Simulation summary

Formula & Space group & System & Functional & Electron affinity [eV] \\
\hline
Hf$_2$ZrS$_4$Se$_2$ & - & point defect $\mathrm{Nb_{Zr}}$ in a sheet, 1/4 substitution & r2SCAN & 5.3 \\
ScBiO$_3$ (100) surface & P2$_1$/c, no. 14 & 13.0 Å thick film & HSE06 & 2.3 \\